| compound | space group | theory | theoretical band gap [eV] |
|---|---|---|---|
| 2H-VS$_{2}$ | - | HSE06 | 0.58 |
| CsAg$_{2}$Br$_{2}$F | P2$_{1}$/m | HSE06 | 2.73 |
| Gd$_{3}$GaCl$_{3}$ (gadolinium gallium chloride) | Pm-3m | HSE06 | 0.00 |
| monoclinic BiIrCa₄ | C2/c | HSE06 | 0.00 |
| lammerite (Cu$_{3}$(AsO$_{4}$)$_{2}$) | - | r²SCAN+U | 2.24 |
| BaAg2Cl6 | Immm | r²SCAN+rVV10 | 0.00 |
| C$_{20}$H$_{40}$CuN$_{6}$O$_{6}$ | P-1 | HSE06 | 3.62 |
| KNa$_{2}$SbCl$_{6}$ | R3 | HSE06 | 4.51 |
| CaAl$_{4}$Si$_{2}$O$_{11}$ | Cc | HSE06 | 7.36 |
| K2Sn2Ge2O7 | P-3m1 | HSE06 | 3.31 |
| C13H13NO3S | P21 | HSE06 | 4.60 |
| C$_{12}$H$_{12}$Ag$_{2}$N$_{8}$Zn | P-42$_{1}$c | HSE06 | 4.97 |
| Mn$_{6}$Ga$_{2}$N (manganese gallium nitride) | P4/mmm | r2SCAN | 0.00 |
| Ti$_{3}$PN$_{2}$ | P6$_{3}$/mmc | HSE06 | 0.00 |
| AgPdPt$_{2}$O$_{6}$ (silver palladium platinum oxide) | Cmmm | HSE06 | 0.00 |
| Ca3GaAs3 | Cmce | r²SCAN+rVV10 | 0.70 |